Calculated properties

When monoclinic ordered Cd2Sn0.5Si0.5O4 (C2/m, No. 12) is calculated with GGA-PBEsol, the energy of mixing from Cd2SnO4 and Cd2SiO4 in the Imma structure is 19.02 meV/atom.